Computed values

Q: What does DFT-PBEsol give for Cs$_{2}$ClI (space group R$\bar{3}$m)?
A: The mean electron mass is 0.35 m_e.

Task: estimate the DFT-PBEsol result for Ga3PAs2 (space group Imm2).
Answer: density 4.960 g/cm³ and mean distance to the nearest neighbour 2.388 Å

Task: estimate the SevenNet-l3i5+D3(BJ) (machine-learned potential) result for InGaAl2O6 (space group R3).
Answer: shear modulus (Hill average) 96.98 GPa, Young's modulus (Hill average) 251.1 GPa, elastic constant C11 369.8 GPa, elastic constant C12 167.3 GPa, elastic constant C13 113.1 GPa and elastic constant C33 322.1 GPa

Q: What does MACE-MPA-0 (machine-learned potential) give for Sc$_{5}$GaN$_{6}$ (space group P$\bar{3}$m1)?
A: The lowest optical phonon at the zone centre (negative if imaginary) is 86.05 cm⁻¹.